First-principles data

| Crystal | Symmetry | Functional | Volume [Å³ per atom] |
|---|---|---|---|
| InYSe$_{3}$ | R3c, no. 161 | r2SCAN | 28 |